{"compound": "ScAl4P3Se3", "space_group": "Pmm2", "method": "r2SCAN+D3(BJ)-ATM", "remark": "without LO-TO splitting", "maximum zone-center phonon frequency (no LO-TO splitting) [cm^-1]": 444}
{"compound": "InGa5P4As2", "space_group": "P1, No. 1", "method": "HSE06 hybrid DFT", "calculated bandgap [eV]": 1.8}